A surface F atom (bonded to Hf, and to Hf of the adsorbate; level with the adsorbate-free surface's top heavy atom; one of 2 alike) beside intact adsorbed HfI4 on fluorinated monoclinic HfO₂(-111) surface (18.3 F/nm²) (at a coverage of 0.76/nm²) was studied in r2SCAN on r2SCAN+rVV10 geometries (remark: the surface is metastable, as it has a lower form; at best metastable, as a reacted form is lower; a bond of the surface opens), where its ground-state Bader charge of F equals -0.74 e, its Bader charge of F with the core hole (hole charge included) equals -0.02 e and its range (max − min) of F 1s shifts over like atoms in the initial-state approximation equals 0.10 eV.